First-principles data

We ran r2SCAN on an In atom (neighbours O at 2.05, 2.08, 2.12, 2.19 and 2.26 Å; nearest metal Zn at 3.04 Å; 2.79 Å from the defect) at an O vacancy (charge +2; the missing O was bonded to 2 In and 1 Ga; nearest metals In at 2.3 Å, Ga at 2.7 Å, In at 2.8 Å, Ga at 3.1 Å and Ga at 3.3 Å) in amorphous InGaZnO_x (In/Ga/Zn molar ratio 1/4/1) (remark: such values missed their lab check, which had only other elements; a learned potential made the glass) and found that its QCC C_Q for In-115 is 171 MHz and its η_Q is 0.31. When an In atom (bonded to 6 O at 2.09 to 2.42 Å) in amorphous In-Zn-O with In:Zn = 2:1 (defect-free, melt-quenched sample 3) is calculated with LAK on r²SCAN geometries (remark: such values missed their lab check, which had only other elements; a learned potential made the glass), the QCC C_Q for In-115 is -201 MHz. We ran LAK on r²SCAN geometries on an In atom (bonded to 4 O and 1 H; to 5 O without the defect; 1.92 Å from the defect) at interstitial H (charge -1; as H on metal; nearest metals Ga at 1.7 Å, In at 1.9 Å, In at 2.3 Å, Zn at 3.2 Å and Ga at 3.5 Å) in amorphous In-Ga-Zn oxide (In:Ga:Zn = 3:1:2) (remark: such values missed their lab check, which had only other elements; a learned potential made the glass; usually not the lowest form at this charge) and found that its QCC C_Q for In-115 is 169 MHz. We ran r2SCAN on an In atom (bonded to 6 O; 3.85 Å from the defect) at an O vacancy with one H 2.3 Å away (charge -1; as H on metal; the missing O was bonded to 4 In; the metals nearest to the vacant site are Ga at 1.6 Å, In at 2.2 Å, In at 2.3 Å, In at 2.6 Å and In at 3.7 Å) in amorphous In-Ga-O with In:Ga = 3:1 (remark: such values missed their lab check, which had only other elements; a learned potential made the glass; it may ionize in a larger cell; metals trap two of the electrons, and in HSE06 such forms are almost never as stable as charge +1) and found that its QCC C_Q for In-115 is -211 MHz and its η_Q is 0.52. We ran LAK on r²SCAN geometries on an In atom (with a share of the trapped electrons; neighbours O at 2.09, 2.13, 2.15 and 2.62 Å; nearest metal In at 2.88 Å; 3.48 Å from the defect) at interstitial H (charge -1; as a hydroxyl; nearest metals Ga at 2.5 Å, In at 2.6 Å, In at 2.7 Å, In at 3.0 Å and In at 3.2 Å) in amorphous InGaZnO_x (In/Ga/Zn molar ratio 2/3/1) (remark: such values missed their lab check, which had only other elements; a learned potential made the glass; it may ionize in a larger cell; metals trap two of the electrons, and in HSE06 such forms are almost never as stable as charge +1; the sign means little, as η is near 1) and found that its QCC C_Q for In-115 is -288 MHz and its η_Q is 0.95. We ran LAK on r²SCAN geometries on an In atom (bonded to 5 O at 2.10 to 2.17 Å) in amorphous InGaZnO_x (In/Ga/Zn molar ratio 3/2/1) (defect-free, melt-quenched sample 4) (remark: such values missed their lab check, which had only other elements; a learned potential made the glass) and found that its QCC C_Q for In-115 is 246 MHz. When an In atom (bonded to 5 O at 2.09 to 2.28 Å) in amorphous In-Zn-O with In:Zn = 1:3 (defect-free, melt-quenched sample 6) is calculated with r²SCAN with semicore states (remark: such values missed their lab check, which had only other elements; a learned potential made the glass), the QCC C_Q for In-115 is -159 MHz. We ran r2SCAN on an In atom (bonded to 5 O; 3.69 Å from the defect) at an O vacancy holding one H (charge -1; as H on metal; the missing O was bonded to 2 In and 2 Ga; nearest metals In at 1.8 Å, Ga at 2.0 Å, In at 2.1 Å, Ga at 2.5 Å and Ga at 3.7 Å) in amorphous In-Ga-O with In:Ga = 1:2 (remark: such values missed their lab check, which had only other elements; a learned potential made the glass; metals trap two of the electrons, and in HSE06 such forms are almost never as stable as charge +1) and found that its QCC C_Q for In-115 is 178 MHz and its η_Q is 0.59. When an In atom (bonded to 6 O at 2.17 to 2.32 Å) in amorphous InGaZnO_x (In/Ga/Zn molar ratio 1/3/2) (defect-free, melt-quenched sample 6) is calculated with LAK on r²SCAN geometries (remark: such values missed their lab check, which had only other elements; a learned potential made the glass), the QCC C_Q for In-115 is -80 MHz. We ran HSE06 on r²SCAN geometries on an In atom (bonded to 6 O; 3.12 Å from the defect) at an O vacancy (charge 0; the missing O was bonded to 1 In and 2 Zn; nearest metals Zn at 1.6 Å, Zn at 1.6 Å, In at 1.8 Å, In at 3.1 Å and In at 3.6 Å) in amorphous In-Zn oxide (In:Zn = 5:1) (remark: such values missed their lab check, which had only other elements; a learned potential made the glass) and found that its QCC C_Q for In-115 is -275 MHz. When an In atom (bonded to 6 O; 3.76 Å from the defect) at an O vacancy (charge 0; the missing O was bonded to 1 Ga and 3 Zn; nearest metals Zn at 1.2 Å, Ga at 1.9 Å, Zn at 2.3 Å, Zn at 2.6 Å and Zn at 3.6 Å) in amorphous In-Ga-Zn oxide (In:Ga:Zn = 2:1:2) is calculated with LAK on r²SCAN geometries (remark: such values missed their lab check, which had only other elements; a learned potential made the glass), the QCC C_Q for In-115 is 219 MHz. When an In atom (bonded to 5 O and 1 H; to 6 O without the defect; 2.02 Å from the defect) at an O vacancy holding one H (charge +1; as H on metal; the missing O was bonded to 2 In and 2 Ga; nearest metals Ga at 2.0 Å, In at 2.0 Å, In at 2.2 Å, Ga at 2.5 Å and Ga at 3.7 Å) in amorphous In-Ga-O with In:Ga = 2:1 is calculated with r2SCAN (remark: such values missed their lab check, which had only other elements; a learned potential made the glass), the QCC C_Q for In-115 is -115 MHz and the η_Q is 0.75.